Computed values

formula  case  functional  remark  result
N on the Ge site near the interface of GeO2 on Ge(001)  4.0 Å deep in Ge, measured from interface 1  HISS  one site in one model; shallow levels aren't counted  stable charge state at the Ge VBM 0.00 e; stable charge state at the Ge CBM -1 e
amorphous indium zinc oxide with an atomic In:Zn ratio of 1:3  Zn atom (bonded to 4 O; 2.34 Å from the defect) at an O vacancy holding two H (charge +2; as one H on metal and a hydroxyl; the missing O was bonded to 1 In and 3 Zn; nearest metals In at 1.9 Å, Zn at 2.2 Å, Zn at 2.2 Å, Zn at 2.3 Å and In at 3.3 Å)  r2SCAN  not checked against measurements; a learned potential made the glass; without the cell's charged background, about 0.2 eV higher per unit of positive charge; with the core hole its sign may differ  initial-state ΔBE(Zn 1s) vs. the Zn mean in the defect-free film -0.06 eV; initial-state Zn 1s core-level binding energy shift relative to the same atom in the defect-free structure 0.14 eV
ZrO2 in the antipolar Pbca structure, dual-substituted on the cation sublattice with 6.25% La and 6.25% V  cell and ions relaxed to zero stress, single Zr28La2V2O64 SQS cell  r²SCAN+rVV10  -  mean Bader charge on La atoms 2.15 e; mean Bader charge on Zr atoms 2.68 e; mean Bader charge on V atoms 2.34 e; mean Bader charge on O atoms -1.31 e
In segregant at the coincidence interface between Mo(110) and β-Si3N4(0001)  solute coverage 1 atom per 1.05 nm², 15:2 coincidence cell, 19.5° rotation, Si3N4 strained 3.6% and 1.5%  r2SCAN  this method missed its lab check; an idealized interface, with no sites tried inside the Si3N4; the fracture surfaces are metastable; the parted face has a broken bond, near which the guest sits; includes a transfer of charge that parted faces wouldn't have  effect of solute on work of separation, per solute atom, Rice-Wang (positive = cohesion-enhancing, negative = embrittling), Si3N4-side fracture surface carrying the solute -1.40 eV; change in interfacial work of separation ΔW_sep per area, solute on the Si3N4 side after fracture -0.21 J/m2